Calculated properties

compound & space group & system & functional & remark & result \\
\hline
gas-phase reaction Ti(OtBu)4 + HF → TiF(OtBu)3 + tBuOH & - & - & PBE0-D3(BJ) & not checked against measurements & enthalpy change of the reaction at 298 K -39.3 kJ mol⁻¹; entropy of reaction, ΔS_rxn (T = 298 K, P = 1 bar) 30 J/(mol K) \\
the reaction CH3* → CH2* + H* on Al/Ni-terminated NiAl(110) precovered with 5.3 CH3 per nm² & - & 0.94 nm² cell & RPBE//rev-vdW-DF2 & - & activation energy from the adsorbed reactant 1.03 eV; transition-state energy relative to the separately adsorbed products 0.69 eV; ΔΔE_TS (covered − clean, each vs. gas phase) 0.08 eV \\
non-crystalline InGaZnO₄ & - & Ga atom (bonded to 5 O; 2.93 Å from the defect) at interstitial H (charge -1; as H on metal; nearest metals Zn at 1.7 Å, Ga at 1.8 Å, Zn at 2.7 Å, Ga at 2.9 Å and Zn at 3.0 Å) & HSE06 on r2SCAN geometries & such values missed their lab check; a learned potential made the glass; usually not the lowest form at this charge & ⁷¹Ga quadrupolar coupling constant C_Q 16.7 MHz \\
amorphous In-Ga-Zn oxide (In:Ga:Zn = 3:1:2) & - & O atom (bonded to 2 In and 2 Zn; 3.85 Å from the defect) at an O vacancy (charge +2; the missing O was bonded to 3 In; nearest metals In at 2.1 Å, In at 2.2 Å, In at 2.6 Å, In at 2.7 Å and Zn at 3.6 Å) & r2SCAN meta-GGA & such values missed their lab check; a learned potential made the glass; the sign means little, as η is near 1 & ¹⁷O quadrupole coupling constant (C_Q) 1.97 MHz; EFG asymmetry parameter η 0.92 \\
cleavage of chlorine from surface-bound AlH(CH₃)Cl, with AlH(CH₃) and Cl both staying adsorbed, on θ-CuAl₂(001) terminated by aluminum & - & - & harmonic transition-state theory on RPBE//rev-vdW-DF2 & - & 200 °C forward rate constant, log10(k/s⁻¹) 11.0; 300 °C forward rate constant, log10(k/s⁻¹) 11.4; 400 °C forward rate constant, log10(k/s⁻¹) 11.6; log10 of the reverse rate constant in s⁻¹ at 300 °C, per site at unit coverages 11.1; log10 of the reaction probability per incident gas molecule at 300 °C 0.0 \\
amorphous In-Ga oxide (In:Ga = 3:1) & - & O atom (bonded to 3 In and 1 Ga at 2.09 to 2.38 Å), defect-free, quenched sample 4 & HSE06 on r2SCAN geometries & such values missed their lab check; a learned potential made the glass; the sign means little, as η is near 1 & ¹⁷O quadrupole coupling constant (C_Q) 2.51 MHz \\
an adatom of Cu on free-standing monolayer 1T-HfS2 & - & - & HSE06 hybrid DFT & depends on the cell's size; not checked against measurements & binding energy of the free neutral atom to the sheet (positive if bound) 2.00 eV \\
B19 MoPt & - & b is the shortest and c the longest lattice vector & PBEsol + Boltzmann transport with electron-phonon scattering & the same calculation in r2SCAN missed its lab check & phonon-limited electrical resistivity along a at 295 K 17.8 uOhm cm; b-axis phonon-limited resistivity at 295 K 16.1 uOhm cm; phonon-limited electrical resistivity along c at 295 K 35.9 uOhm cm; phonon-limited ρ (295 K, from direction-averaged σ) 20.5 uOhm cm; λ_mfp at 295 K, from ρλ/ρe-ph 4.46 nm \\
gas-phase dissociative ionization e⁻ + Se(NEtMe)(OH) → Se(NEtMe)⁺ + OH + 2 e⁻ & - & - & B2GP-PLYP-D3(BJ)//ωB97X-D3(BJ) & not checked against measurements & thermochemical onset at 0 K 10.03 eV \\
an O vacancy in amorphous In-Ga-Zn oxide (In:Ga:Zn = 2:1:2) & - & 161-atom sample no. 3, Fermi level at the conduction band minimum, against ½O2 & HSE06 (relaxed in HSE06) & a learned potential made the glass; not checked against measurements & formation energy of the energetically most favourable site, charge +2 2.02 eV; formation energy of the energetically most favourable site, charge 0 2.32 eV \\
rocksalt MgO with 1 Mg replaced by Be in a supercell of 16 formula units & - & epitaxial (111) film, 0% in-plane biaxial strain, R3m symmetry & DFT-LDA & not checked against measurements & strain energy E_strain relative to the zero-stress cell 0.0 meV per formula unit; average biaxial stress (+ tensile, − compressive) 0.0 GPa \\
TiAl (titanium aluminide) & P4/mmm, no. 123 & random distribution of titanium vacancies, concentration 24% on the titanium sublattice, 11.8 per 100 sites overall, frozen ions, orientationally averaged & PBEsol + Kubo-Greenwood & not checked against measurements; the lattice partly rebuilt itself on relaxing; a cell changed shape, which a film might not allow; not fully relaxed & residual (zero-temperature) resistivity 200 uOhm cm; residual electrical resistivity normalized by defect concentration 17 μΩ cm per % of sites \\
Cp adsorbed on Mo(110) & - & - & r2SCAN+rVV10//rev-vdW-DF2 & the same calculation in rev-vdW-DF2 missed its lab check & formation energy w.r.t. CH₄(g) + H₂(g) 4.03 eV \\
H-terminated Si(100)-(2×1), one H per surface dimer atom & - & inhibitor layer of acetylacetone (enol) (bound by Hacac + H* → C5H7O2* + H2), A = 1.18 nm² per cell & r2SCAN+rVV10 & this method missed its lab check on layers' densities and losses; this layer may not form & reaction energy per newly adsorbed molecule as the surface density rises from 0 to 0.8 molecules/nm² -0.38 eV; reaction energy per newly adsorbed molecule as the surface density rises from 0.8 to 1.7 molecules/nm² -0.36 eV; reaction energy per newly adsorbed molecule as the surface density rises from 1.7 to 2.5 molecules/nm² -0.31 eV; reaction energy per newly adsorbed molecule as the surface density rises from 2.5 to 3.4 molecules/nm² -0.24 eV; reaction energy per newly adsorbed molecule as the surface density rises from 3.4 to 4.2 molecules/nm² 0.64 eV \\
reaction Ir(C2H4)2(Cp)* + O* → Ir(cyclo[CCHCHCHCH])(C2H4)2* + OH* on Ir(211) & - & - & RPBE//rev-vdW-DF2 & this method puts whole depositions too far uphill & energy of reaction with all species adsorbed separately -1.84 eV \\
zinc-blende GeSi & - & Ce_Si, Δμi = 0 for all elements, relative to the elemental phases & HSE06 hybrid DFT & not converged with the cell's size; a hybrid suits this metal reservoir poorly; not checked against measurements & energy of formation for net charge +1 with the electron chemical potential at the VBM 0.80 eV \\
bixbyite indium oxide & Ia-3, no. 206 & Fe_In, charge +1, spin 2, on the In site with 6 O at a mean 2.19 Å, about C2 symmetry, nucleus: O with 1 Fe at 2.03 Å and 3 In at 2.17 to 2.24 Å, 2.03 Å from the atom with the most spin, mean of 2 alike & r2SCAN on HSE06 geometries & - & ¹⁷O nuclear quadrupole coupling e²Qq/h -2.72 MHz; spin-up minus spin-down electron count in the atom's Voronoi cell 0.001 electrons \\
ethylenediamine-assisted hydrolysis of the Si–Si bond in the silicon cluster model Si(SiH₃)₂(OH)-SiH₃ in aqueous solution & - & plus 3 explicit H2O, etchant conc. 1 M, proceeding associatively & PBE0-D3(BJ)/SMD//B3LYP-D4 & this method missed its lab check & Gibbs free energy barrier at 25 °C (largest rise from the reactants or any preceding minimum) 45.1 kJ mol⁻¹; log10 of the Eyring rate constant per bond (s⁻¹) at 25 °C and 1 M etchant 4.9 \\
Na (sodium) & Im-3m, no. 229 & crystal structure from r2SCAN & r2SCAN + Boltzmann transport with a constant mean free path & not checked against measurements & transverse orbital magnetoresistance Δρ/ρ at Bλ = 100 T nm (averaged over three axes) 0.00 %; transverse orbital magnetoresistance Δρ/ρ at Bλ = 1000 T nm (averaged over three axes) 0.00 %; longitudinal Lorentz-force magnetoresistance Δρ/ρ0 (three-axis mean, B × mean free path = 100 T nm) 0.00 %; longitudinal Lorentz-force magnetoresistance Δρ/ρ0 (three-axis mean, B × mean free path = 1000 T nm) 0.00 % \\
amorphous Al2O3 with 7.2 OH per nm² & - & MoO2Cl2 adsorbed on a full inhibitor layer of tris(dimethylamino)(methyl)silane (bound by SiMe(NMe2)3 + H* → SiC5H15N2* + C2H7N; 1.8 per nm²), less one molecule per cell,, 1.11 nm² cell, gas at 10 Pa & transition-state theory on HSE06-D3(BJ)//r2SCAN+rVV10 & not checked against measurements; one patch of a glass that a learned potential made; the slab has a lower form; with estimated vibrations & log10(equilibrium coverage) of the molecularly adsorbed species at 400 °C, as a fraction of sites and with reactions neglected -2.4 \\
clean Ru(0001) & - & reaction HfCl4 → HfCl3* + Cl* at a full inhibitor layer of 1,2,4-triazole (bound by triazole → C2H3N3*; 3.8 per nm²), less one molecule per cell,, A = 1.57 nm² per cell & rev-vdW-DF2//r2SCAN+rVV10 & not checked against measurements; an unconfirmed saddle; the inhibitors move aside, over an unknown barrier & transition-state energy relative to the separated reactants -2.61 eV; change in transition-state energy due to the inhibitor (inhibited − uninhibited, most favorable site on each) -0.28 eV \\
elementary step WO₂Br₂* + * → WOBr₂* + O* on W(110) & - & - & harmonic transition-state theory on optB88-vdW//rev-vdW-DF2 & the same calculation in rev-vdW-DF2 missed its lab check on barriers; the barrier may be far too high, as the path may not begin at the reactant's lowest pose; no saddle, as the path falls straight to the products; further bonds break past the saddle & log10 of the reverse rate constant in s⁻¹ at 300 °C, per site at unit coverages 6.7; log10 of the reaction probability per incident gas molecule at 300 °C 0.0 \\
α-quartz silica & - & Sb_Si, most favourable atomic arrangement for each defect charge & HSE06 hybrid DFT & not checked against measurements & ΔE_form at ε_vol = -1.5% (hydrostatic), q = +1, EF at VBM 6 meV; ΔE_form at ε_vol = +1.5% (hydrostatic), q = +1, EF at VBM 0 meV; ΔE_form (-2% biaxial strain, (001) plane, q = +1, EF at VBM) -2 meV; ΔE_form (+2% biaxial strain, (001) plane, q = +1, EF at VBM) 29 meV; ΔE_form (-1% strain, uniaxial stress ∥ [100], q = +1, EF at VBM, most stable orientation) -20 meV; ΔE_form (+1% strain, uniaxial stress ∥ [100], q = +1, EF at VBM, most stable orientation) 4 meV \\
bare CoSi2(111), ending in a Si-Co-Si trilayer & - & C atom (bonded to 3 H and N; one of 2 alike) of intact adsorbed SiMe3(NMe2), coverage 0.91 per nm² & r2SCAN on r2SCAN+rVV10 geometries & - & ground-state partial charge on C from Bader analysis 0.23 e; q_Bader(C) with the core hole (hole charge included) -0.84 e; adsorbate's uptake of Bader electrons in response to core ionisation (overstates the charge transfer) 0.33 \\